DFT results

DFT-PBE run on CrVO₃ in R3c finished: a = 4.921 angstrom, lattice constant c = 14.00 angstrom, crystal density = 5.122 g/cm^3, mean NN distance = 1.965 angstrom, minimum first-shell distance around Cr = 1.975 angstrom, longest Cr–neighbour distance in the first coordination sphere = 2.036 angstrom
DFT (r2SCAN) run on MgZnHf₂O₆ in R3, at 6 GPa (remark: doubtful) finished: a = 5.260 angstrom, lattice constant c = 13.83 angstrom, mean NN distance = 2.011 angstrom, average distance from the Hf site to its 6 nearest neighbors = 2.074 angstrom